Calculated properties

hexagonal molybdenum phosphide [P-6m2] by r²SCAN → average Bader charge of Mo 0.81 e, average Bader charge of P -0.81 e
dangling bond of Si3≡Si• type near the Si(001)/Al2O3 interface, 0.9 Å into the Si from interface 1, the upper (001) face of Si against Al2O3, total charge 0, reaction: Si-H + H′2 → Si-H′ + HH′ by RPBE (remark: one path at one site in one model; more than one step, with one saddle converged; the same calculation in HSE06 missed its lab check) → activation energy of the forward reaction 1.53 eV, back-reaction barrier, E_b,rev 1.53 eV
clean W(110), reaction Mo(NMe2)4 → Mo(NMe2)3* + NMe2* (Mo(NMe2)4 = tetrakis(dimethylamido)molybdenum) at a full inhibitor layer of bis(dimethylamino)dimethylsilane (bound by SiMe2(NMe2)2 → SiC4H12N* + C2H6N*; 1.3 per nm²), A = 1.48 nm² per cell by r2SCAN+rVV10 (remark: the inhibitors move aside, over an unknown barrier) → Bader charge of the reacting W atom at the transition state 0.12 e, Bader charge of the reacting Mo atom at the transition state 1.71 e, Bader charge of the reacting N atom at the transition state -1.15 e
α-quartz silica [P3221], As_O, most stable configuration of each charge state by HSE06 (remark: not checked against measurements) → formation enthalpy change ΔH_f of the defect (q = -1, E_F = E_VBM) at -1.5% hydrostatic volumetric strain 114 meV, formation enthalpy change ΔH_f of the defect (q = -1, E_F = E_VBM) at +1.5% hydrostatic volumetric strain -112 meV, formation energy at -2% (001) biaxial strain relative to the unstrained crystal, charge state -1, Fermi level at the valence band maximum 310 meV, formation energy at +2% (001) biaxial strain relative to the unstrained crystal, charge state -1, Fermi level at the valence band maximum -313 meV, change in defect formation energy at -1% strain under uniaxial stress along [100] for charge state -1, most favorable orientation, Fermi level at the VBM 58 meV, change in defect formation energy at +1% strain under uniaxial stress along [100] for charge state -1, most favorable orientation, Fermi level at the VBM -114 meV
aqueous cleavage of the Ti-N bond of Ti(NH2)3-NHTi(NH2)3 (a cluster model of a nitrogen-rich nitride of Ti) by F⁻, 3 extra explicit H2O, [etchant] = 1 M, incoming ligand coordinates to the metal first by r2SCAN-D4/SMD//B3LYP-D4 (remark: this method missed its lab check; the change with temperature is unreliable; rough, as its top isn't a saddle; the metal has fewer neighbors than in many solids, so may react far more easily than its film; the metal may hold too few waters; ωB97M-V's barriers on metals are below measured ones; forms with a further bridge, which can be much lower, were left out) → base-10 logarithm of the per-bond Eyring rate in s⁻¹ at 80 °C and an etchant concentration of 1 mol L⁻¹ 8.1
the gas-phase dissociative electron attachment e⁻ + Sn(NH2)3 → Sn(NH2)2 + NH2⁻ by CCSD(T)//ωB97X-D3(BJ) (remark: not checked against measurements) → thermochemical threshold E_th(0 K) 0.49 eV
NaCl-type indium monotelluride, r2SCAN lattice parameters and atomic positions by PBEsol + Boltzmann transport with a constant mean free path (remark: the same calculation in r2SCAN missed its lab check; without dispersion, so weakly bound layers or chains may lie too far apart) → initial slope dρ_H/dB of the ordinary Hall resistivity at 295 K (negative if electron-like) -3.59 ×10⁻¹⁰ m³/C
gaseous HfF(OH)2⁺, singlet, cation of: fluorodihydroxohafnium by ωB97X-D3(BJ) → zero-point energy correction 0.767 eV, smallest harmonic wavenumber 113 cm^-1, maximum harmonic vibrational wavenumber 3918 cm^-1
adsorbed Si2Cl6 on the silicon-terminated (210) surface of TiSi (indexed with b < c < a) by rev-vdW-DF2 → adsorption-induced change in zero-point energy 0.01 eV, net atoms-in-molecules (AIM) charge of the adsorbate -0.26 e, Δφ on adsorption at 0.97 nm² per adsorbate -0.33 eV, wavenumber of the stiffest harmonic adsorbate mode 567 cm^-1
reaction Mo(N(CH3)2)* → Mo* + N(CH3)2* on Si-terminated hexagonal MoSi2(10-11) by RPBE//rev-vdW-DF2 (remark: this method puts whole depositions too far uphill) → Δ_rE for separately adsorbed species 0.76 eV
the gas-phase dissociative ionization e⁻ + SiMeBr3 → SiMeBr2 + Br⁺ + 2 e⁻ by CCSD(T)//ωB97X-D3(BJ) (remark: not checked against measurements) → thermochemical threshold E_th(0 K) 15.61 eV
amorphous InGaZnO4 with 6.9 OH per nm², surface O atom (bonded to H and Zn, and to Al of the adsorbate; donating an H bond to O; 1.3 Å below the adsorbate-free surface's top heavy atom) beside reacted AlMe3 (split into C2H6Al (on O) and CH3 (on Ga)), coverage 0.86 per nm² by r2SCAN+rVV10 (remark: one small patch, and a learned potential made the glass; the surface is metastable, as it has a lower form; other products may be lower) → r(O-H) 0.97 angstrom, r(O-Zn) 2.21 angstrom, O–Al bond length to the adsorbate 1.78 angstrom, H-to-acceptor separation in the H bond donated to oxygen 2.01 angstrom
clean Ru(0001), reaction C3H7O* → C3H6 + O* + H* at a full inhibitor layer of isopropanol (bound by iPrOH → C3H7O* + ½ H2; 3.8 per nm²), A = 1.57 nm² per cell by rev-vdW-DF2//r2SCAN+rVV10 (remark: r2SCAN+rVV10 missed its lab check on layers' densities and losses; the saddle may be that of another motion) → activation barrier 1.11 eV
crystalline SiGe (F-43m) containing 6.25 Bi_Si impurities per hundred Si sites (1.5×10²¹ cm⁻³), ordered alloy, neutral dopants in a periodic supercell, undoped r2SCAN lattice parameters, without SOC by r²SCAN (remark: not checked against measurements) → energy shift of the top of the valence band on doping, with the cores of the host atoms lined up -0.048 eV, Bloch character retained by the valence band edge 95 %, percentage contribution of bismuth to the valence band maximum (VBM) 5.7 %, CBM energy of the doped crystal relative to the pristine CBM, after alignment at the host cores -0.137 eV, band-unfolding weight of the CBM state 87 %, bismuth character of the conduction band edge 8.9 %
clean Mo(110), reaction NH3 → NH2* + H* (dissociative adsorption), A = 1.12 nm² per surface cell by transition-state theory on r2SCAN+rVV10 (remark: this method missed its lab check on barriers) → log10 of the rate coefficient in s⁻¹ for crossing the barrier out of the adsorbed state at 100 °C 4.0, log10 of the rate coefficient in s⁻¹ for crossing the barrier out of the adsorbed state at 200 °C 5.7, log10 of the rate coefficient in s⁻¹ for crossing the barrier out of the adsorbed state at 300 °C 6.8, log10 of the rate coefficient in s⁻¹ for crossing the barrier out of the adsorbed state at 400 °C 7.6
gas-phase reaction SOCl2 → SOCl + Cl by a collision-limit estimate on ωB97M-V//PBE0-D3(BJ) (remark: not checked against measurements) → upper bound on log10(k∞/s⁻¹) at 200 °C -6.6, upper bound on log10(k∞/s⁻¹) at 300 °C -2.5, upper bound on log10(k∞/s⁻¹) at 400 °C 0.4
bare monoclinic ZrO2(-111), C atom (bonded to 3 H and C; one of 2 alike) of intact adsorbed Ru(EtCp)2, coverage 0.75 per nm² by r2SCAN ΔSCF on r2SCAN+rVV10 geometries (remark: not checked against measurements) → core-level C 1s binding-energy shift (relative to C bonded to 3 H and C in gaseous Ru(EtCp)2) -0.23 eV, initial-state part of the C 1s shift (relative to C bonded to 3 H and C in gaseous Ru(EtCp)2) 0.79 eV, final-state (screening) part of the C 1s shift (relative to C bonded to 3 H and C in gaseous Ru(EtCp)2) -1.02 eV
defect of charge +2 consisting of holes self-trapped as a peroxide in an amorphous oxide of indium, gallium and zinc in the atomic ratio 5:1:3, on atoms within a few Å of an O site at the top of the valence band, originally bonded to Zn at 1.98 Å, Ga at 1.99 Å, Zn at 2.16 Å, In at 2.16 Å by HISS (remark: a learned potential made the glass; not checked against measurements, and a related check on crystals missed; a single hole may be bound too weakly; one site in one model) → effective U parameter (correlation energy) -1.36 eV
wurtzite GaN alloyed with Sc at 41.7% of the cation sites, (0001)-oriented film at -2% biaxial strain, single Ga28Sc20N48 special quasirandom structure, lowest unconstrained polarization-switching path found for 48 formula units by r2SCAN+rVV10 (remark: not checked against measurements) → activation barrier for ferroelectric switching 78.0 meV per formula unit
strontium-doped tetragonal HfO2 (space group P42/nmc) with Sr on 3.12% of its cation sites and compensating vacancies on 1.56% of its O sites, lattice-matched to the polar phase's (111) plane under +3% biaxial strain, own minimum-energy orientation, cation disorder from a single Hf31SrO63 SQS by LDA (remark: not checked against measurements; the tetragonal cell is distorted, and is tetragonal only on average) → average high-frequency dielectric constant ε_∞ 5.08
N-site-doped GaN (P63mc, [Se]/([Se]+[N]) = 6.25%, N_Se = 2.7×10²¹ cm⁻³), regularly spaced neutral dopants, constrained to the pristine r2SCAN cell, no SO coupling by HSE06 on r2SCAN geometries (remark: not checked against measurements; its carriers are neither clearly free nor bound) → doping-induced shift of the lowest sublevel of the split valence band edge -0.367 eV, SW of the lowest VBM sublevel 40 %, valence band edge shift due to doping (second split component from the bottom) 0.319 eV, spectral weight carried by the second-lowest component of the split valence band maximum 54 %
gas-phase reaction TiCl3(OtBu) → TiCl3 + OtBu by ωB97M(2)//PBE0-D3(BJ) (remark: not checked against measurements) → reaction enthalpy for bond cleavage at 298 K 422.9 kJ/mol
subsurface F interstitial at the Si-terminated C54 TiSi2(111) surface, axes a < b < c, the most weakly bound atom of an adsorbed layer of 4.4 F atoms/nm² (3 per cell), with the others left on the surface, most stable site up to 2.15 Å deep by RPBE on rescaled rev-vdW-DF2 geometries (remark: the same calculation in rev-vdW-DF2 missed its lab check on pure metals; the clean surface is partly reconstructed; reference state: metastable, as a structure with another adatom moved lies lower) → energy relative to the adsorbed state F* 3.18 eV
short-circuited V(001)/PbTiO3(001)/V(001) capacitor with a tetragonal P4mm film, ferroelectric thickness 17 cation layers, PbO terminal planes, bcc vanadium contacts strained to match the film, ideally abrupt interfaces, one domain by LDA on r2SCAN+rVV10 geometries (remark: the same calculation in HSE06 missed its lab check; the electrode is strained by up to 7.9%; carriers spilled into the film in r2SCAN+rVV10, so barriers and fields reflect a pinned band edge, not the interface) → electron Schottky barrier height with polarization pointing away from the interface 0.00 eV, conduction-band offset from the electrode Fermi level (P toward the interface) 0.03 eV, p-type SBH (polarization away from the interface) 1.66 eV, hole injection barrier at the electrode to which the polarization points 1.64 eV